Simulation summary

a-GaZnO (Ga:Zn = 2:1), O atom (bonded to 3 Ga; 3.39 Å from the defect) at interstitial H (charge -1; as H on metal; nearest metals Ga at 1.5 Å, Ga at 2.6 Å, Ga at 2.8 Å, Ga at 3.1 Å and Zn at 3.1 Å) by LAK on r2SCAN geometries (remark: such values missed their lab check; a learned potential made the glass; usually not the lowest form at this charge; includes a lasting rearrangement of the glass) → oxygen-17 quadrupolar coupling C_Q 4.69 MHz
Ir(111) with 0.25 ML of O in fcc hollows, (2×2), band of the C-C stretch of CH bonded to two C and Pt (mixed with the scissor of CH2 bonded to C and Ir; the lower in wavenumber of 2 such; one mode per cell) at the reacting site after the step Pt(MeCp)Me3 → C9H15Pt* + H* (Pt(MeCp)Me3 dissociates at a C-H bond of the ring's methyl), lateral cell size 1.0 nm² by rev-vdW-DF2 (remark: such values missed their lab check in r2SCAN+rVV10; the product may have lower forms) → ω_harm 1383 cm⁻¹
bare Rh(111) slab, surface Rh atom (bonded to 9 Rh, and to N and Hf of the adsorbate; 0.3 Å above the adsorbate-free surface's top heavy atom; one of 2 alike) beside intact adsorbed HfCp(NMe2)3, surface coverage 1.01 nm⁻² by r2SCAN on r2SCAN+rVV10 geometries (remark: partly dissociated, with a bond stretched by over 18%) → Q_Bader of Rh (ground state) -0.04 e, Q_Bader of Rh (final state, incl. core-hole charge) -0.13 e
amorphous phase of In-Ga-Zn-O with 3:2:1 cation stoichiometry, O atom (bonded to 2 In and 1 Ga; 3.28 Å from the defect) at an O vacancy (charge +2; the missing O was bonded to 2 In, 1 Ga and 1 Zn; nearest metals In at 2.5 Å, Zn at 2.5 Å, In at 2.6 Å, Ga at 3.1 Å and Ga at 3.1 Å) by LAK on r2SCAN geometries (remark: such values missed their lab check; a learned potential made the glass) → oxygen-17 quadrupolar coupling C_Q 4.06 MHz
pristine Cu2O(111), O atom (bonded to C; one of 5 alike) of intact adsorbed Mo(CO)6, surface coverage 0.81 nm⁻² by r2SCAN+rVV10 (remark: another termination may be more stable; the surface is metastable, as it has a lower form; partly dissociated, with a bond stretched by over 18%; includes a rearrangement of the slab; a bond of the surface opens) → internuclear distance of the oxygen-carbon bond 1.14 Å, z − z(top heavy atom of the adsorbate-free surface) 2.0 Å
gas-phase reaction MoCp2 + cyclo[NHSiH2NHSiH2] → MoH(cyclo[NSiH2NHSiH2])Cp2, second reactant: a molecular model of a silazane ring of two Si; surface modeled: silicon nitride by ωB97X-D3(BJ) (remark: a structure keeps a stray imaginary mode) → entropy of activation at 298 K with respect to the free reactants (singlet channel, 1 bar standard state) -192.0 J/(mol K), ΔZPE‡ (singlet, relative to separated reactants) 1.1 kJ/mol
a-InZnO (In:Zn = 1:2), Zn atom (bonded to 4 O; to 5 O without the defect; 2.21 Å from the defect) at an O vacancy (charge +2; the missing O was bonded to 1 In and 3 Zn; nearest metals Zn at 1.6 Å, Zn at 2.2 Å, Zn at 2.2 Å, In at 3.2 Å and In at 3.3 Å) by DFT (r2SCAN) (remark: not checked against measurements; a learned potential made the glass; includes a lasting rearrangement of the glass; without the cell's charged background, about 0.2 eV higher per unit of positive charge; with the core hole its sign may differ) → initial-state zinc 1s core-electron binding energy minus its mean value in the film without defects 0.08 eV, initial-state Zn 1s core-level binding energy shift relative to the same atom in the defect-free structure -0.08 eV
reaction Ni(tmeda)Cl2* → Ni(CH3N(CH2)CH2CH2N(CH3)CH3)Cl2* + H* on Ni/Si-terminated NiSi(111) precovered with 7.8 Ni per nm², 1.54 nm² cell, tmeda: tetramethylethylenediamine by harmonic transition-state theory on optB88-vdW//rev-vdW-DF2 (remark: the same calculation in rev-vdW-DF2 missed its lab check on clean surfaces' barriers; may be too fast, as any rise to the separated fragments isn't counted) → log10 of the reactive sticking coefficient at 300 °C 0.0
a-InGaO (In:Ga = 2:1), O atom (bonded to 3 In and 1 Ga; 3.30 Å from the defect) at an O vacancy (charge 0; the missing O was bonded to 2 In and 2 Ga; nearest metals Ga at 1.6 Å, In at 2.1 Å, Ga at 2.2 Å, In at 2.4 Å and Ga at 3.4 Å) by DFT (r2SCAN) (remark: not checked against measurements; a learned potential made the glass; the structure isn't a minimum in HSE06; with the core hole its sign may differ) → initial-state oxygen 1s core-electron binding energy minus its mean value in the film without defects 0.09 eV, initial-state O 1s core-level binding energy shift relative to the same atom in the defect-free structure 0.01 eV
non-crystalline Y2Si2O7, one triplet O2 molecule by PBE0-D3(BJ) on r2SCAN+rVV10 geometries (remark: not checked against measurements; a learned potential made the glass; the search can miss sites where the gas takes an electron or reacts; in some cells a lower path may be missing, or what the saddle joins is unconfirmed, or the barrier is only a lower bound for its path, or the gas is partly an ion, which semilocal DFT favours, or some of the gas's spin passes to the glass, or one of the path's saddles is unconfirmed, so the barrier may be too low, or the top is approximate, as no saddle converged) → median E_a for permeation (highest transition state on the easiest route through the glass vs. the free gas, n = 5 cells) 3.16 eV, diffusion energy barrier ΔE_diff (top of the easiest pathway through the glass, with the lowest-energy site as zero), median value for 5 cells 2.70 eV
adsorbate-free Ni(111) surface, ordered monolayer of the alkyne C14H26 (R-C≡CH → RCC* + ½ H2, R = dodecyl), packing density 4.81 molecules/nm², 1 per supercell by r2SCAN+rVV10 on rev-vdW-DF2 geometries (remark: not checked against measurements; uncertain by about 0.2 μB) → change in spin moment of the ferromagnetic slab upon adsorption -1.1 μB per molecule
amorphous Al2O3/amorphous In3GaZn2O8 heterostructure, O atom (bonded to 3 Al at 1.79 to 1.94 Å; 4.3 Å from the defect's centre; 4.4 Å into the amorphous Al2O3 from the other interface) at an O vacancy (charge +2; 3.3 Å into the amorphous Al2O3 from the interface) in a stack by HSE06 ΔSCF (remark: atoms' shifts narrowly missed their lab check; one small model of the interface; includes a wider rearrangement of the stack) → O 1s chemical shift relative to the same atom in the absence of the defect 1.53 eV